Simulation summary

r2SCAN ΔSCF on r2SCAN+rVV10 geometries gives a Ge atom (in GeH3; bonded to 3 H, and to 3 Co of the surface) of the adsorbed product of the step GeH4 → GeH3* + H* on clean Co(0001) (coverage 1.19 per nm²) (remark: its lab check passed, but had no case like this; a 3p hole stands in for the 3d one; the product may have lower forms) a core-level Ge 3d5/2 binding energy (from the Fermi level, calibrated to one measured line) of 29.13 eV.
DD-PBE0 gives amorphous indium zinc oxide (5:1 In:Zn) with one O replaced by N (at an O site originally bonded to In at 2.04 Å, In at 2.07 Å, In at 2.11 Å) (remark: a learned potential made the glass; not checked against measurements, and a related check on crystals missed; one site in one model; includes a lasting rearrangement of the glass) a transition level below conduction band (+1/-1) of 0.19 eV.